First-principles data

compound  system  method  remark  result
wurtzite CoO(0001) with 5.7 bridging OH per nm² (a model of native cobalt oxide)  reaction O-H* + Hf(NMe2)4 → O-Hf(NMe2)3* + HNMe2 (Hf(NMe2)4 = tetrakis(dimethylamido)hafnium) at a full inhibitor layer of butylphosphonic acid (bound by BuPO3H2 → PC4H10O3* + H*; 2.8 per nm²), less one molecule per cell,, 1.40 nm² cell, gas at 10 Pa  transition-state theory on optB88-vdW//r2SCAN+rVV10  not checked against measurements; a product has no bond to the surface, and might desorb; from a constrained structure, not a true saddle; the true top may be higher; this method nearly closes the oxide's gap; with estimated vibrations  log10 of the reverse rate constant in s⁻¹ at 250 °C 3.9
bare W(110) slab  reaction Hf(NMe2)4 → C8H23HfN4* + H* (by C-H scission; Hf(NMe2)4 = tetrakis(dimethylamido)hafnium) at a full inhibitor layer of butylsilane (bound by SiH3(nBu) → SiC4H11* + ½ H2; 4.7 per nm²), 1.48 nm² cell, gas at 10 Pa  transition-state theory on r2SCAN+rVV10  not checked against measurements; a product has no bond to the surface, and might desorb; with estimated vibrations  log10 of the reverse rate constant in s⁻¹ at 250 °C 3.9
bare Ru(0001) slab  reaction TiBr4 → TiBr3* + Br* at a full inhibitor layer of (dimethylamino)trimethylsilane (bound by SiMe3(NMe2) → SiC5H14N* + ½ H2; 1.9 per nm²), 1.57 nm² cell, gas at 10 Pa  transition-state theory on r2SCAN+rVV10  not checked against measurements; from a constrained structure, not a true saddle; the inhibitors move aside, over an unknown barrier; the top may be a constrained point on the way into the layer; with estimated vibrations  log10 of the reverse rate constant in s⁻¹ at 400 °C -1.9
bare Cu(110)  reaction MoCl5 → MoCl5* (between the inhibitors) at a full inhibitor layer of aniline (bound by aniline → C6H6N* + ½ H2; 3.7 per nm²), 1.08 nm² cell, gas at 10 Pa  transition-state theory on rev-vdW-DF2//r2SCAN+rVV10  not checked against measurements; each molecule is taken to wait as the bound ion; from a constrained structure, not a true saddle; the top may be a constrained point on the way into the layer; with estimated vibrations  log10 of the reverse rate constant in s⁻¹ at 400 °C 10.9
amorphous Al2O3 with 7.2 OH per nm²  reaction acetone → acetone* (bound by its C and its O, with one of the surface's OH pulled off it and onto the C in the product's settled form), 1.11 nm² cell, gas at 10 Pa  transition-state theory on rev-vdW-DF2//r2SCAN+rVV10  this method missed its lab check on sticking probabilities; a lower path may exist; one patch of a glass that a learned potential made; the slab has a lower form  log10 of the reverse rate constant in s⁻¹ at 250 °C 6.6
bare Rh(111) slab  reaction Ru(EtCp)2 → C14H17Ru* + H* (by C-H scission; Ru(EtCp)2 = bis(ethylcyclopentadienyl)ruthenium), 0.99 nm² cell, gas at 10 Pa  transition-state theory on rev-vdW-DF2//r2SCAN+rVV10  this method missed its lab check on sticking probabilities; a higher saddle may lie on the way; crowded by its periodic images; its electronic state is in doubt; r2SCAN+rVV10's magnetism here may be an artefact; with estimated vibrations  log10 of the reverse rate constant in s⁻¹ at 250 °C 2.4; log10 of the reactive sticking coefficient at 250 °C 0.0
amorphous Si3N4 with surface densities of 4.3 NH2 and 4.3 NH per nm²  reaction C8H18O3P* + H* → C8H18 + HO3P* at a full inhibitor layer of octylphosphonic acid (bound by OctPO3H2 + NH2* → PC8H18O3* + NH3; 4.3 per nm²), 1.16 nm² cell  transition-state theory on ωB97M-V//r2SCAN+rVV10  r2SCAN+rVV10 missed its lab check on layers' densities and losses; its edge-sharing tetrahedra may be unusually reactive; one patch of a glass that a learned potential made; other bonds change too; the slab has a lower form  log10 of the reverse rate constant in s⁻¹ at 250 °C 9.5
amorphous HfO2 surface with an OH density of 6.7 nm⁻²  reaction Hf(NEtMe)4 → HfC12H32N4(H)* (in which the surface's O-H bond parts, with what it took from the surface in brackets; Hf(NEtMe)4 = tetrakis(ethylmethylamido)hafnium) at a full inhibitor layer of trimethoxy(propyl)silane (bound by Si(nPr)(OMe)3 + H* → SiC5H13O2* + CH4O; 2.5 per nm²), 1.19 nm² cell, gas at 10 Pa  transition-state theory on ωB97M-V//r2SCAN+rVV10  not checked against measurements; an unconfirmed saddle; one patch of a glass that a learned potential made; other bonds change too; with estimated vibrations  log10 of the reverse rate constant in s⁻¹ at 250 °C 1.6